DFT results

r2SCAN meta-GGA gives PbYCuS3 [Pnma] (face: (0 1 3)) a proportion of the equilibrium crystal habit covered by {013} faces of 24 %.